Formula; Symmetry; System; Theory; Remark; Result
body-centered cubic Nb; -; -; PBEsol; -; "near-Fermi-level density of states (DOS, window half-width ≈ 0.2 eV) 1.489 states/eV per atom; avg. Fermi velocity v_F 5.709 10⁵ m/s"
TiZrSi₂; #31; (010) surface plane, 20.1 Å film; PBEsol; -; near-Fermi-level density of states (DOS, window half-width ≈ 0.2 eV) 0.479 states/eV per atom
NiCoHfSi₂; #119; -; PBEsol; -; "near-Fermi-level density of states (DOS, window half-width ≈ 0.2 eV) 0.740 states/eV per atom; maximum atom-resolved spin moment 0.065 μB; spin polarization near E_F 5.41 %"
TiSi₂; -; (001) slab, about 11 Å thick, with Ni for the outermost Ti; PBEsol; -; near-Fermi-level density of states (DOS, window half-width ≈ 0.2 eV) 0.441 states/eV per atom
BeTiB; P-6m2; -; LDA; -; "near-Fermi-level density of states (DOS, window half-width ≈ 0.2 eV) 0.405 states/eV per atom; avg. Fermi velocity v_F 4.748 10⁵ m/s"
WGeSi; #107; (100) surface plane, 11.4 Å film; LDA; -; near-Fermi-level density of states (DOS, window half-width ≈ 0.2 eV) 0.523 states/eV per atom
CsCl-type CdSr; -; -; r²SCAN; -; "near-Fermi-level density of states (DOS, window half-width ≈ 0.2 eV) 0.686 states/eV per atom; avg. Fermi velocity v_F 6.313 10⁵ m/s"
Al₂CuRh; #123; (110) surface plane, 8.4 Å film; LDA; -; near-Fermi-level density of states (DOS, window half-width ≈ 0.2 eV) 0.433 states/eV per atom
rock-salt TiN; Fm-3m; (001) surface, 8.4 Å film; WC; -; near-Fermi-level density of states (DOS, window half-width ≈ 0.2 eV) 0.524 states/eV per atom
ZnCuSrGe₂; #119; (100) surface plane, 4.2 Å film; PBEsol; doubtful; near-Fermi-level density of states (DOS, window half-width ≈ 0.2 eV) 0.374 states/eV per atom
PbSnTe2; -; (110) film, about 10 Å thick ({100} on the underlying cubic axes), with Cd for the outermost Sn; PBEsol; doubtful; near-Fermi-level density of states (DOS, window half-width ≈ 0.2 eV) 0.150 states/eV per atom
Cu3Sn; Pmmn; -; PBEsol; -; near-Fermi-level density of states (DOS, window half-width ≈ 0.2 eV) 0.261 states/eV per atom
HfNbC2; Pmmn; (010) surface, 9.1 Å film; r²SCAN; -; near-Fermi-level density of states (DOS, window half-width ≈ 0.2 eV) 0.216 states/eV per atom
TaVC₂; -; (112̄0) slab, about 9 Å thick ({110} on the underlying cubic axes), with Hf for the outermost V; WC; -; near-Fermi-level density of states (DOS, window half-width ≈ 0.2 eV) 0.474 states/eV per atom
InTiAs2; P3m1; (11-20) surface, 8.4 Å film; PBE; -; "near-Fermi-level density of states (DOS, window half-width ≈ 0.2 eV) 0.635 states/eV per atom; spin polarization near E_F 10.96 %; maximum atom-resolved spin moment 0.178 μB"
β-La; -; -; PBEsol; -; "near-Fermi-level density of states (DOS, window half-width ≈ 0.2 eV) 1.762 states/eV per atom; avg. Fermi velocity v_F 4.677 10⁵ m/s"
Ta₂Ti; #164; (0001) surface plane, 5.7 Å film; PBEsol; -; near-Fermi-level density of states (DOS, window half-width ≈ 0.2 eV) 1.369 states/eV per atom
ZrCo₂Si₂; #139; -; optB86b-vdW; -; near-Fermi-level density of states (DOS, window half-width ≈ 0.2 eV) 0.507 states/eV per atom
In₃Sc; -; (111) slab, about 13 Å thick, with Mg for the outermost In; PBE; -; near-Fermi-level density of states (DOS, window half-width ≈ 0.2 eV) 0.804 states/eV per atom
body-centered tetragonal In; -; (100) surface plane, 10.1 Å film; r²SCAN; -; near-Fermi-level density of states (DOS, window half-width ≈ 0.2 eV) 0.469 states/eV per atom
Ni₂FeMn; #119; (100) surface plane, 5.3 Å film; r²SCAN; -; "near-Fermi-level density of states (DOS, window half-width ≈ 0.2 eV) 0.785 states/eV per atom; maximum atom-resolved spin moment 4.047 μB"
PdTiGe; #189; (101̄0) surface plane, 15.1 Å film; PBEsol; -; near-Fermi-level density of states (DOS, window half-width ≈ 0.2 eV) 0.753 states/eV per atom
Ta₃Ga₂; #127; -; optB88-vdW; -; near-Fermi-level density of states (DOS, window half-width ≈ 0.2 eV) 0.334 states/eV per atom
IrCo; C2/m; (001) surface, 8.6 Å film; RPBE; -; "near-Fermi-level density of states (DOS, window half-width ≈ 0.2 eV) 1.535 states/eV per atom; spin polarization near E_F -16.00 %; maximum atom-resolved spin moment 1.684 μB"
PdNiGe₂; #31; (100) surface plane, 8.8 Å film; PBE; -; near-Fermi-level density of states (DOS, window half-width ≈ 0.2 eV) 0.499 states/eV per atom
NiAl; -; (110) film, about 8 Å thick; PBE; -; near-Fermi-level density of states (DOS, window half-width ≈ 0.2 eV) 0.529 states/eV per atom
Ni₂GeSi; #26; -; PBE; -; near-Fermi-level density of states (DOS, window half-width ≈ 0.2 eV) 0.305 states/eV per atom
TiZrHfSe₆; #146; -; rev-vdW-DF2; doubtful; near-Fermi-level density of states (DOS, window half-width ≈ 0.2 eV) 0.109 states/eV per atom
Ta3B2; P4/mbm; -; PBE; -; near-Fermi-level density of states (DOS, window half-width ≈ 0.2 eV) 0.282 states/eV per atom
Ni₂CoSi₆; #71; (001) surface plane, 5.7 Å film; PBE; -; near-Fermi-level density of states (DOS, window half-width ≈ 0.2 eV) 0.525 states/eV per atom
Pd₃Gd; #221; -; PBE; doubtful; "near-Fermi-level density of states (DOS, window half-width ≈ 0.2 eV) 0.412 states/eV per atom; spin polarization near E_F 0.00 %"
AlGaTi₂; #47; -; r²SCAN; -; near-Fermi-level density of states (DOS, window half-width ≈ 0.2 eV) 0.711 states/eV per atom